formula & case & theory & remark & result \\
\hline
Be/H-terminated diamond (111) Schottky contact & - & r²SCAN with HSE06 band edges & this method failed its lab check & n-type Schottky barrier height 4.80 eV; p-type Schottky barrier height 0.50 eV \\
TeO$_{2}$ (100) (P4$_{1}$2$_{1}$2)/Ni (100) (Fm-3m) stack & - & r²SCAN+rVV10 & an idealized interface; this method failed its lab check & clamped-ion interfacial 1/C -0.9 m²/F; ΔEOT in the optical (ion-clamped) limit -0.3 Å \\
In$_{0.1875}$Al$_{0.8125}$As$_{0.125}$Sb$_{0.875}$/InAs heterojunction, pseudomorphic on InAs(001) & - & HSE06 + spin-orbit coupling & - & barrier height for electrons going from In$_{0.1875}$Al$_{0.8125}$As$_{0.125}$Sb$_{0.875}$ to InAs -1.366 eV; barrier height for holes going from In$_{0.1875}$Al$_{0.8125}$As$_{0.125}$Sb$_{0.875}$ to InAs 0.293 eV; calculated band gap of In$_{0.1875}$Al$_{0.8125}$As$_{0.125}$Sb$_{0.875}$ 1.372 eV; calculated band gap of InAs 0.300 eV \\
YPd3 on β-Ga2O3(100) & - & r²SCAN with HSE06 band edges & this method failed its lab check & n-type Schottky barrier height 0.17 eV; p-type Schottky barrier height 4.02 eV \\
Ni2Si on Si(110), with segregated Sc & - & r²SCAN & - & areal energy density of the interface 0.61 J/m² \\
amorphous Si1O0.44N1.04 on Si3Ge & - & r²SCAN & a learned potential made the glass; this method failed its lab check & insulator density 2.609 g/cm3; ion-clamped dielectric constant of the insulator 3.225 \\
amorphous Al0.6Ti0.4O1.24N0.31 on GaN & - & r²SCAN & a learned potential made the glass & insulator density 3.210 g/cm3; ion-clamped dielectric constant of the insulator 4.078 \\
P63/mmc Ru(10-10) on F-43m TaRuSb(110) & - & r²SCAN+rVV10 with HSE06 band edges & this method failed a lab check: a barrier's change between two metals on one substrate & n-type Schottky barrier height 0.72 eV; p-type Schottky barrier height 0.52 eV \\
Ge$_{0.9}$In$_{0.1}$O$_{1.95}$/InGaP$_{2}$ stack & - & r²SCAN with hybrid band edges & a learned potential made the glass; this method failed its lab check & barrier height for electrons going from InGaP$_{2}$ to Ge$_{0.9}$In$_{0.1}$O$_{1.95}$ 0.846 eV; barrier height for holes going from InGaP$_{2}$ to Ge$_{0.9}$In$_{0.1}$O$_{1.95}$ 3.683 eV \\
CaWO$_{4}$ (001)/Pb (111) interface & - & r²SCAN+rVV10 with HSE06 band edges & - & n-type Schottky barrier height 1.09 eV \\
Y$_{2}$SiO$_{5}$ (001)/Pd (111) interface & - & r²SCAN+rVV10 & this method failed a lab check: a work of adhesion's change between two substrates & reversible work per unit area to separate the interface into two free surfaces 1.15 J/m²; work of adhesion W$_{ad}$ (at most 2γ_metal) 1.15 J/m²; contact angle (CA) 113 deg \\
HfO$_{2}$/Y$_{3}$Al interface & - & r²SCAN & a learned potential made the glass; this method failed a lab check: effective work function on HfO₂ & effective work function 3.287 eV \\
Pd(001)/GaAs(001) interface with Sn on the Ga site & 0.78×10¹⁴ per cm² & r²SCAN & the reference site may not be converged; an idealized interface; this method failed its lab check on Si and Ge & ΔE$_{seg}$ (GaAs bulk → interface) -1.06 eV \\
NbN (10-10) (P-6m2) on Ca$_{4}$As$_{2}$O (001) (I4/mmm) & - & r²SCAN+rVV10 with HSE06 band edges & this method failed a lab check: a barrier's change between two metals on one substrate & n-type Schottky barrier height 1.55 eV; p-type Schottky barrier height 0.31 eV \\
SrO (110)/K (110) interface & - & r²SCAN+rVV10 & this method failed a lab check: a work of adhesion's change between two substrates & reversible work per unit area to separate the interface into two free surfaces 0.75 J/m²; work of adhesion W$_{ad}$ (at most 2γ_metal) 0.26 J/m²; contact angle (CA) 0 deg \\
CoSi$_{2}$ (111) (Fm-3m) on PbTiO$_{3}$ (100) (P4mm) & - & r²SCAN+rVV10 with HSE06 band edges & this method failed a lab check: a barrier's change between two metals on one substrate & n-type Schottky barrier height 0.39 eV; p-type Schottky barrier height 2.47 eV \\